Computed values

Compound & Symmetry & Case & Method & Nearest-neighbor Mg-Se distance (charge state +1) [Å] & Δr(Mg) from the lattice site, q = +1 [Å] & Nearest-neighbor Mg-Se distance (charge state -1) [Å] & Δr(Mg) from the lattice site, q = -1 [Å] \\
\hline
orthorhombic Sb2Se3 & Pnma, no. 62 & Mg substituting for Sb (Mg_Sb), Wyckoff position 4c, coordinated by 6 Se at an average distance of 2.95 Å & DD-RSH-CAM & 2.58 & 0.73 & 2.63 & 0.25 \\